Simulation summary

| formula | symmetry | case | experiment | functional | remark | γ_surf [J m-2] |
|---|---|---|---|---|---|---|
| TiVCN | P4/mmm | (110)-oriented surface, 8.3 Å slab | - | DFT (PBEsol) | - | 1.52 |
| silicon(IV) oxide (SiO2) | P21 | (100)-oriented surface, 13.1 Å slab | SiO2 (amorphous, fused silica): mean surface energy 0.3 J/m² (approximate, solid-vapour) | DFT (PBEsol) | - | 1.86 |
| HfTiO4 | P21/m | (010) surface, 7.3 Å film | - | PBE+U | doubtful: it includes the strain energy of another functional's geometry | 0.53 |
| MgTiO3 | C2/m | (001) surface, 12.7 Å film | - | SevenNet-l3i5+D3(BJ) (machine-learned potential) | - | 0.96 |